Calculated properties

| Compound | Symmetry | System | Theory | Result |
|---|---|---|---|---|
| MgLiAs(100) slab | P4/nmm, no. 129 | film 11.8 angstroms in thickness | GGA-PBEsol | mean distance to the nearest neighbour 2.557 Å; distance between the film's outermost nuclei 10.27 Å; shortest distance between two atoms 2.459 Å |
| WHfN2(10-10) slab | P-3m1, no. 164 | film 5.0 angstroms in thickness | GGA-PBEsol | mean distance to the nearest neighbour 2.087 Å; distance between the film's outermost nuclei 3.540 Å; shortest distance between two atoms 2.059 Å |
| AgLi2P(0001) slab | P63/mmc, no. 194 | film 11.5 angstroms in thickness | GGA-PBE | mean distance to the nearest neighbour 2.522 Å; distance between the film's outermost nuclei 10.01 Å; shortest distance between two atoms 2.493 Å |
| Ni2HfSi2(100) slab | I4/mmm, no. 139 | film 5.6 angstroms in thickness | GGA-PBEsol | mean distance to the nearest neighbour 2.326 Å; distance between the film's outermost nuclei 4.160 Å; shortest distance between two atoms 2.180 Å |
| InCuAg2(11-20) slab | P3m1, no. 156 | film 4.5 angstroms in thickness | GGA-PBEsol | mean distance to the nearest neighbour 2.619 Å; distance between the film's outermost nuclei 3.775 Å; shortest distance between two atoms 2.348 Å |
| perovskite ZnNaF3(001) slab | - | film 8.1 angstroms in thickness | GGA-PBEsol | mean distance to the nearest neighbour 2.044 Å; distance between the film's outermost nuclei 7.183 Å; shortest distance between two atoms 1.894 Å |
| Co(110) slab | Fm-3m, no. 225 | film 8.7 angstroms in thickness | GGA-PBE | mean distance to the nearest neighbour 2.391 Å; distance between the film's outermost nuclei 7.218 Å; shortest distance between two atoms 2.359 Å |
| HfZr | P-6m2 | (11-20) surface, 8.0 Å film | GGA-PBE | mean distance to the nearest neighbour 3.034 Å; distance between the film's outermost nuclei 6.168 Å; shortest distance between two atoms 3.009 Å |
| Sn3SiGe2C6(010) slab | Cm, no. 8 | film 15.3 angstroms in thickness | GGA-PBE | mean distance to the nearest neighbour 1.982 Å; distance between the film's outermost nuclei 14.18 Å; shortest distance between two atoms 1.861 Å |
| TaNb2P3 | P-6m2 | (11-20) surface, 5.0 Å film | GGA-PBE | mean distance to the nearest neighbour 2.499 Å; distance between the film's outermost nuclei 3.700 Å; shortest distance between two atoms 2.477 Å |
| monoclinic CoGe(100) slab | - | film 5.7 angstroms in thickness | GGA-PBEsol | mean distance to the nearest neighbour 2.334 Å; distance between the film's outermost nuclei 4.335 Å; shortest distance between two atoms 2.278 Å |
| TiB | Pnma | (001) surface, 6.7 Å film | LDA | mean distance to the nearest neighbour 1.984 Å; distance between the film's outermost nuclei 5.601 Å; shortest distance between two atoms 1.705 Å |
| FeB2(100) slab | Pnma, no. 62 | film 4.8 angstroms in thickness | r²SCAN | mean distance to the nearest neighbour 1.768 Å; distance between the film's outermost nuclei 3.575 Å; shortest distance between two atoms 1.650 Å |
| InSb3Te6 | Cm, no. 8 | nanosheet, thickness 1 layer | PBE+D3(BJ) | mean distance to the nearest neighbour 2.987 Å; height between the outermost atoms 7.359 Å; lattice constant a 4.250 Å; lattice constant b 7.294 Å |
| CuAuCs2O2(010) slab | C2/m, no. 12 | film 11.6 angstroms in thickness | GGA-PBEsol | mean distance to the nearest neighbour 2.199 Å; distance between the film's outermost nuclei 8.807 Å; shortest distance between two atoms 1.812 Å |
| Nb(001) slab | - | film 8.2 angstroms in thickness | GGA-PBEsol | mean distance to the nearest neighbour 2.734 Å; distance between the film's outermost nuclei 6.140 Å; shortest distance between two atoms 2.705 Å |
| PtMo(001) slab | Pmma, no. 51 | film 9.8 angstroms in thickness | LDA | mean distance to the nearest neighbour 2.677 Å; distance between the film's outermost nuclei 7.872 Å; shortest distance between two atoms 2.661 Å |
| cubic TlI(110) slab | - | film 5.9 angstroms in thickness | r²SCAN | mean distance to the nearest neighbour 3.452 Å; distance between the film's outermost nuclei 2.940 Å; shortest distance between two atoms 3.452 Å |
| ZrHfO4(010) slab | Pmmn, no. 59 | film 5.4 angstroms in thickness | GGA-PBEsol | mean distance to the nearest neighbour 2.064 Å; distance between the film's outermost nuclei 3.753 Å; shortest distance between two atoms 2.024 Å |
| SrZn2N2 | P-3m1 | (11-20) surface, 5.4 Å film | r²SCAN | mean distance to the nearest neighbour 2.132 Å; distance between the film's outermost nuclei 3.988 Å; shortest distance between two atoms 1.992 Å |
| TiPS3 | R-3, no. 148 | nanosheet, thickness 1 layer | PBE+D3(BJ) | mean distance to the nearest neighbour 2.150 Å; height between the outermost atoms 3.174 Å; lattice constant a 5.865 Å |
| CoAuAs2(10-10) slab | P-3m1, no. 164 | film 6.7 angstroms in thickness | GGA-PBE | mean distance to the nearest neighbour 2.425 Å; distance between the film's outermost nuclei 5.186 Å; shortest distance between two atoms 2.353 Å |
| Zn2MgO3(010) slab | Imm2, no. 44 | film 14.7 angstroms in thickness | GGA-PBE | mean distance to the nearest neighbour 1.962 Å; distance between the film's outermost nuclei 12.99 Å; shortest distance between two atoms 1.876 Å |
| AlGaP2(11-20) slab | P3m1, no. 156 | film 7.8 angstroms in thickness | GGA-PBE | mean distance to the nearest neighbour 2.339 Å; distance between the film's outermost nuclei 6.190 Å; shortest distance between two atoms 2.313 Å |